Computed values

Formula	System	Functional	Remark	Log10 of an upper bound on the high-pressure rate constant in s⁻¹ (200 °C)	Log10 of an upper bound on the high-pressure rate constant in s⁻¹ (300 °C)	Log10 of an upper bound on the high-pressure rate constant in s⁻¹ (400 °C)
gas-phase reaction CuCp(PMe3) → CuCp + PMe3	-	a collision-limit estimate on CCSD(T)//PBE0-D3(BJ)	not checked against measurements	-8.1	-3.6	-0.4
gas-phase reaction Hf(NHtBu)(OMe)3 → Hf(OMe)3 + NHtBu	-	a collision-limit estimate on CCSD(T)//PBE0-D3(BJ)	not checked against measurements	-25.0	-17.0	-11.4
the gas-phase reaction MgCp(OMe) → MgCp + OMe	-	a collision-limit estimate on r2SCAN-D4//PBE0-D3(BJ)	not checked against measurements	-22.9	-15.7	-10.7
the gas-phase reaction CuCp(NCMe) → CuCp + MeCN	NCMe: acetonitrile	a collision-limit estimate on ωB97M-V//PBE0-D3(BJ)	not checked against measurements; unsure, as CCSD(T) disagrees	2.4	5.0	6.8